First-principles data

Hf$_3$NbO$_8$ (space group P4/mmm) / revPBE (remark: doubtful) / density of states within about 0.4 eV of the Fermi level 0.305 states/eV per atom